The W_{Ga} defect in GaN (charge +1, spin 1, about C3v symmetry, nucleus: N with 3 Ga at 1.98 Å and 1 W at 2.03 Å, 2.03 Å from the atom with the most spin) was studied in DD-PBE0 on HSE06 geometries, where its isotropic part of the nitrogen-14 hyperfine tensor equals -2.76 MHz, its ¹⁴N dipolar HFCC A_dip (A∥ = A_iso + 2A_dip) equals -1.05 MHz, its C_Q(¹⁴N) equals -0.24 MHz and its spin density integrated over the atom's Voronoi cell equals 0.089 electrons.
Within r2SCAN on HSE06 geometries, a nearest-neighbor Be_{Al}–C_{N} pair in AlN (charge -1, spin 1/2, about C3v symmetry, nucleus: N with 4 Al at 1.88 to 1.93 Å, 3.02 Å from the atom with the most spin, mean of 3 alike) (remark: in a test radical the isotropic part was over 25% off the all-electron value) is found to have an isotropic part of the nitrogen-14 hyperfine tensor of 6.92 MHz and a ¹⁴N dipolar HFCC A_dip (A∥ = A_iso + 2A_dip) of 1.83 MHz.
Within r2SCAN on HSE06 geometries, Mg on B's site next to interstitial H in h-BN (space group P63/mmc) (at the measured lattice, charge -1, spin 1/2, about Cs symmetry, nucleus: N with 2 B at 1.39 to 1.40 Å and 1 Mg at 1.95 Å, 3.97 Å from the atom with the most spin, mean of 2 alike) (remark: this charge is never the stable one; in a test radical the isotropic part was over 25% off the all-electron value) is found to have an isotropic part of the nitrogen-14 hyperfine tensor of 0.83 MHz and a ¹⁴N dipolar HFCC A_dip (A∥ = A_iso + 2A_dip) of 0.19 MHz.
Within DFT-HSE06, the Ag_{Si} defect in β-Si₃N₄ (space group P6₃/m) (charge -1, spin 1, about Cs symmetry, nucleus: N with 2 Si at 1.67 to 1.68 Å and 1 Ag at 2.08 Å, 2.08 Å from the atom with the most spin) is found to have an isotropic part of the nitrogen-14 hyperfine tensor of 22.5 MHz, a ¹⁴N dipolar HFCC A_dip (A∥ = A_iso + 2A_dip) of 10.2 MHz, a spin density integrated over the atom's Voronoi cell of 0.398 electrons, a net s-electron spin within the atom's projector augmented-wave sphere of 0.021 electrons and an atomic p spin population ρ_p (PAW sphere) of 0.277 electrons.